{"formula": "AlIn3O6", "sg": "Cmc2_1", "xc": "HSE06", "remark": "doubtful: the result may have an error that comes from the set-up or the analysis", "average distance from the In site to its 7 nearest neighbors [Å]": 2.324}